HSE06 on r²SCAN geometries gives a Ga atom (bonded to 4 O at 1.86 to 1.94 Å) in low-density amorphous InGaZnO4 (5.24 g/cm³) (pristine structure from quench run 2) (remark: such values missed their lab check; a learned potential made the glass) a C_Q(⁷¹Ga) of 20.8 MHz.
r²SCAN gives a Ga atom (with a share of the trapped electrons; neighbours O at 1.86, 1.97, 1.99 and 1.99 Å; nearest metal In at 2.78 Å; 1.85 Å from the defect) at an O vacancy (charge 0; the missing O was bonded to 2 In and 1 Ga; nearest metals In at 1.6 Å, Ga at 1.9 Å, In at 2.0 Å, Ga at 3.2 Å and Ga at 3.2 Å) in amorphous In-Ga-Zn oxide (In:Ga:Zn = 1:3:2) (remark: such values missed their lab check; a learned potential made the glass; the sign means little, as η is near 1) a C_Q(⁷¹Ga) of 5.4 MHz and an EFG tensor asymmetry of 0.97.
LAK on r²SCAN geometries predicts that a Ga atom (bonded to 4 O; to 5 O without the defect; 2.28 Å from the defect) at an O vacancy holding one H (charge +1; as H on metal; the missing O was bonded to 3 Ga; nearest metals Ga at 1.8 Å, Ga at 2.0 Å, Ga at 2.3 Å, Ga at 3.1 Å and Ga at 3.2 Å) in amorphous Ga2O3 (remark: such values missed their lab check; a learned potential made the glass) has a C_Q(⁷¹Ga) of 28.5 MHz.